DFT results

[r²SCAN] orthorhombic Sr₄AuGa₃ (Pmm2, orthorhombic): elastic constant (C11) = 68.6 GPa, elastic constant (C12) = 22.3 GPa, elastic constant (C13) = 21.3 GPa, elastic constant (C22) = 46.9 GPa, elastic constant (C23) = 29.5 GPa, elastic constant (C33) = 46.1 GPa